{"formula": "monoclinic Pt₃NiSi₄", "sg": "Pm", "case": "neutral point defect V_Pt (site 3 of 3), 32-atom supercell, referenced to the pure elements", "xc": "PBEsol", "formation enthalpy [eV]": 1.8}
{"formula": "trigonal ordered W₀.₅Mo₀.₅S₀.₅Te₁.₅", "sg": "P3m1", "case": "neutral point defect Teᵢ, 24-atom supercell, referenced to the pure elements", "xc": "r2SCAN+rVV10", "formation enthalpy [eV]": 4.2}
{"formula": "LaYAl2O6", "sg": "R32", "case": "neutral Y-on-La antisite, 40-atom cell, from the pure elements", "xc": "MACE-MPA-0+D3(BJ) (machine-learned potential)", "formation enthalpy [eV]": 0.2}
{"formula": "TaNbP2", "sg": "Imm2", "case": "neutral Ta-on-Nb antisite, 36-atom cell, from the pure elements", "xc": "MACE-MPA-0 (machine-learned potential)", "formation enthalpy [eV]": 0.2}
{"formula": "orthorhombic ordered WGe₀.₂₅Si₁.₇₅", "sg": "Amm2", "case": "neutral point defect V_Si (site 4 of 5), 36-atom supercell, referenced to the pure elements", "xc": "PBEsol", "formation enthalpy [eV]": 2.7}
{"formula": "hexagonal ordered W₀.₅Mo₀.₅S₂", "sg": "P6̄m2", "case": "neutral point defect Sᵢ, (0001) biaxial strain ε = -3%, 24-atom cell, relative to the pure elements", "xc": "PET-OMat-S+D3(BJ) (machine-learned potential)", "formation enthalpy [eV]": 2.7}
{"formula": "monoclinic InGaO₃", "sg": "Cm", "case": "neutral point defect Ga_In (6-fold site), 30-atom supercell, referenced to the pure elements", "xc": "MACE-MPA-0+D3(BJ) (machine-learned potential)", "formation enthalpy [eV]": -0.7}
{"formula": "monoclinic In₂GeSiO₇", "sg": "Cm", "case": "neutral point defect V_O (site 5 of 5), 33-atom supercell, referenced to the pure elements", "xc": "PBEsol", "formation enthalpy [eV]": 5.2}
{"formula": "orthorhombic ordered W₀.₅Mo₀.₅Se₂", "sg": "Pmma", "case": "neutral point defect V_Se (next to 2 Mo and 1 W), 24-atom supercell, referenced to the pure elements", "xc": "LDA", "remark": "doubtful: it includes the strain energy of another functional's geometry", "formation enthalpy [eV]": 3.6}
{"formula": "hexagonal close-packed iridium", "case": "neutral point defect Irᵢ, 36-atom supercell, referenced to the pure elements", "xc": "MACE-MPA-0 (machine-learned potential)", "formation enthalpy [eV]": 8.7}
{"formula": "trigonal GaAl₂N₃", "sg": "P3̄m1", "case": "neutral point defect V_N (next to 3 Al and 3 Ga), 24-atom supercell, referenced to the pure elements", "xc": "LDA", "formation enthalpy [eV]": 4.5}
{"formula": "ScTaReZn", "sg": "F-43m", "case": "neutral Sc-on-Re antisite, 32-atom cell, from the pure elements", "xc": "PBEsol", "formation enthalpy [eV]": 1.8}
{"formula": "monoclinic AlBN₂", "sg": "Cm", "case": "neutral point defect B_Al, 32-atom supercell, referenced to the pure elements", "xc": "LDA", "remark": "doubtful: it includes the strain energy of another functional's geometry", "formation enthalpy [eV]": 1.4}
{"formula": "Si2CGe", "sg": "Pmc21", "case": "neutral Ge-on-Si antisite (site 1 of 2), 32-atom cell, from the pure elements", "xc": "PBEsol", "remark": "doubtful: it includes the strain energy of another functional's geometry", "formation enthalpy [eV]": 0.7}
{"formula": "WMo3Te8", "sg": "Pmm2", "case": "neutral Te vacancy (site 3 of 4), 24-atom cell, from the pure elements", "xc": "PBE", "remark": "doubtful: it includes the strain energy of another functional's geometry", "formation enthalpy [eV]": 2.6}
{"formula": "ZrSSe", "case": "neutral Zr vacancy (next to 2 S and 4 Se) in a sheet, 36-atom cell, from the pure elements", "xc": "PBEsol", "formation enthalpy [eV]": 6.4}